Calculated properties

[Zn(H2O)6]^2+ + C2H3N3 <=> [Zn(C2H3N3)(H2O)5]^2+ + H2O (aqueous), ligand, in any protonation state: 1,2,3-triazole | r2SCAN-D4/SMD//B3LYP-D4 with 12 explicit outer waters (remark: the same calculation in ωB97M-V/SMD missed its lab check; the method's mean absolute error on like measurements is 1.9 log units) | log10 of the binding constant at 25 °C 1.7
a-InGaZnO4 at a low density of 5.53 g/cm³, Zn atom (neighbours O at 1.99, 1.99 and 2.03 Å; H at 1.76 Å; nearest metal Ga at 2.89 Å; 1.76 Å from the defect) at an O vacancy holding one H (charge +1; as H on metal; the missing O was bonded to 3 In and 1 Zn; nearest metals In at 1.8 Å, In at 2.5 Å, In at 2.8 Å, In at 2.9 Å and Zn at 3.0 Å) | HSE06 on r2SCAN geometries (remark: such values missed their lab check; a learned potential made the glass) | quadrupole coupling C_Q of ⁶⁷Zn 27.1 MHz | field-gradient asymmetry η 0.53
N_O defect in a-In-Ga-O (In/Ga = 1/2), Ga–O bond distances of 1.86, 1.87 and 2.06 Å at this oxygen site before the defect is introduced | HISS (remark: a learned potential made the glass; not checked against measurements, and a related check on crystals missed; one site in one model) | transition level below conduction band (+1/-1) 1.48 eV | transition level above valence band (+1/-1) 2.39 eV
CH3/Si(111) at 1 ML coverage (one CH3 on every topmost Si), etch step (*Si)3Si(CH3) + HF(g) + H2O(g) → (*Si)2SiF(CH3) + *SiH + H2O(g) (HF breaking the Si-Si back bond, with H2O as the proton's relay), simulation cell of 1.15 nm² | r2SCAN+rVV10 | length of the new Si-F bond in the product 1.65 Å | length of the new Si-H bond in the product 1.50 Å
Hf(OiPr)4 adsorbed on hydroxylated monoclinic HfO2(-111), with 2.3 terminal OH and 2.3 bridging OH per nm², coverage 0.57 per nm², intact | r2SCAN+rVV10 | shortest bond from adsorbate Hf to surface O 2.23 Å | shortest bond from adsorbate O to surface Hf 2.14 Å | largest change in Hf-O bond length on adsorption 0.192 Å | largest change in C-O bond length on adsorption 0.050 Å
Be-doped wurtzite ZnO with Be on 4.17% of cation sites, stress-free, single Zn46Be2O48 special quasirandom structure, lowest-barrier path found without constraints for polarization reversal in 48 formula units | r2SCAN+rVV10 (remark: not checked against measurements) | switching barrier 62.0 meV per formula unit
amorphous SiO2 with 4.1 OH per nm², reaction [C4H9O3P]H* + Ru(EtCp)(dmpd) → [C4H9O3P]Ru(EtCp)* + Hdmpd (Ru(EtCp)(dmpd) = (2,4-dimethylpentadienyl)(ethylcyclopentadienyl)ruthenium) at a full inhibitor layer of butylphosphonic acid (bound by BuPO3H2 + OH* → PC4H10O3* + H2O; 3.4 per nm²), 1.45 nm² cell, gas at 10 Pa | transition-state theory on ωB97M-V//r2SCAN+rVV10 (remark: not checked against measurements; one patch of a glass that a learned potential made; the separated products may be too high; the slab has a lower form; with estimated vibrations) | Arrhenius activation energy of desorption of the gaseous product (250 °C) 1.42 eV | log10 of the rate constant of desorption of the gaseous product in s⁻¹ (250 °C) 0.5
ring-opening reaction of cyclo[CCH(O)CHCCHCH]* to adsorbed CHCCHCHCCHO over W(110) | RPBE//rev-vdW-DF2 (remark: not checked against measurements) | reaction energy (each species adsorbed separately) -1.79 eV
amorphous oxide with a metal composition of In:Ga:Zn = 1:3:2, O atom (bonded to 2 Ga and 1 Zn; 2.87 Å from the defect) at interstitial H (charge -1; as a hydroxyl; nearest metals Ga at 2.4 Å, Zn at 2.5 Å, Zn at 2.5 Å, Zn at 2.7 Å and Ga at 2.7 Å) | LAK on r2SCAN geometries (remark: such values missed their lab check; a learned potential made the glass; metals trap two of the electrons, and in HSE06 such forms are almost never as stable as charge +1; includes a lasting rearrangement of the glass) | quadrupole coupling C_Q of ¹⁷O 4.47 MHz
a-Al2O3 with a surface OH coverage of 7.2 per nm², MoO2Cl2 adsorbed on a full inhibitor layer of ethanethiol (bound by EtSH + OH* → C2H5S* + H2O; 4.5 per nm²), less one molecule per cell,, A = 1.11 nm² per cell | HSE06-D3(BJ)//r2SCAN+rVV10 (remark: not checked against measurements; one patch of a glass that a learned potential made; the slab has a lower form) | molecular adsorption energy (negative if bound) -1.29 eV
zincblende GeSi, Al on the Ge site, ordered cell, defect charge -1, scattering by free carriers not included | PBEsol (partly with r2SCAN force constants) + T-matrix and Boltzmann transport (remark: the same calculation in r2SCAN missed its lab check on dopants that give free carriers; the real, disordered material conducts heat much less well) | lattice thermal conductivity at 300 K (1e17 defects/cm³) 109 W/(m K) | lattice thermal conductivity at 300 K (1e18 defects/cm³) 108 W/(m K) | lattice thermal conductivity at 300 K (1e19 defects/cm³) 103 W/(m K) | lattice thermal conductivity at 300 K (1e20 defects/cm³) 75.8 W/(m K) | lattice thermal conductivity at 300 K (1e21 defects/cm³) 32.2 W/(m K)
bare Ru(0001), H2O adsorbed on a full inhibitor layer of trimethoxy(propyl)silane (bound by Si(nPr)(OMe)3 → SiC6H15O3* + ½ H2; 1.9 per nm²), 1.57 nm² cell | r2SCAN+rVV10 | shortest distance from the molecule's O to the surface's Ru 2.25 Å | shortest distance from the molecule's H to the surface's O 1.73 Å | net Bader charge of the adsorbed molecule 0.03 e